Computed values

Task: estimate the r2SCAN meta-GGA result for Ti2SiGe3 (space group Pm).
Answer: bulk modulus 120 GPa

Task: estimate the DFT (PBEsol) result for BaAuO2 (space group P63/mmc).
Answer: bulk modulus 52 GPa

Task: estimate the HSE06 hybrid DFT result for PtTi2Ge2 (space group P4/mbm).
Answer: bulk modulus 169 GPa

Task: estimate the MACE-MPA-0 (machine-learned potential) result for Zr8NbMoGa6 (space group I-42m).
Answer: bulk modulus 108 GPa

Task: estimate the DFT (PBEsol) result for Pt2YCa (space group P4/mmm).
Answer: bulk modulus 91 GPa

Task: estimate the PET-OMAD-S+D3(BJ) (machine-learned potential) result for GaIn7Se5S3 (space group P3m1).
Answer: bulk modulus 37 GPa

Q: What does MACE-MPA-0 (machine-learned potential) give for NiPt2Ti3Ge3 (space group Imm2)?
A: The bulk modulus is 153 GPa.

Task: estimate the r2SCAN meta-GGA result for SnGe8C (space group Cm).
Answer: bulk modulus 76 GPa